Simulation summary

Ti<sub>2</sub>Mo<sub>4</sub>Si<sub>5</sub> (space group C2/c, monoclinic), neutral titanium-on-silicon antisite defect (next to 4 Mo, 2 Si and 4 Ti), supercell size: 44 atoms, reference: pure elements
functional: DFT-r2SCAN
formation energy: 1.80 eV

Tl<sub>2</sub>HSBr(100) surface (space group P2<sub>1</sub>/m, monoclinic), slab thickness = 6.0 Å
functional: HSEsol
ionization potential (IP): 5.46 eV

PbClBr (space group Pnma), In substituting for Pb, 1 in 8
functional: DFT (LDA)
theoretical width of the largest electronic gap close to E<sub>F</sub>: 1.389 eV
theoretical HOMO-LUMO energy gap ΔE<sub>HL</sub>: 0.114 eV

Cd<sub>3</sub>Hg<sub>2</sub>Se<sub>4</sub>Te (space group P1, triclinic), silver incorporated on the mercury sublattice (next to 2 Se and 2 Te), site fraction 1/6
functional: r2SCAN+D3(BJ)
substitution energy E<sub>sub</sub>: 0.75 eV

Ba<sub>2</sub>AgSbO<sub>6</sub> (space group I4/m, tetragonal)
functional: PBEsol+D3(BJ)
c<sub>44</sub>: 24.02 GPa
polycrystalline Poisson's ratio ν (Hill average): 0.357
isotropic aggregate V<sub>P</sub>: 4.984 km s⁻¹
polycrystalline transverse sound velocity: 2.348 km s⁻¹
θ<sub>D</sub> from elastic constants: 324.4 K

Ba2Y2O5 (space group C2/m), (010) surface, 6.4 Å film
functional: DFT-r2SCAN
electron affinity χ: 0.90 eV

La<sub>4</sub>AuAg<sub>2</sub>Ga(10-10) surface (space group R-3m, rhombohedral), slab thickness = 7.6 Å
functional: SG4
remark: doubtful: it includes the strain energy of another functional's geometry
surface formation energy: 1.02 J/m²

terbium oxytelluride(101) surface (space group I4/mmm, tetragonal), slab thickness = 3.7 Å
functional: SevenNet-l3i5 (machine-learned potential)
surface formation energy: 0.68 J/m²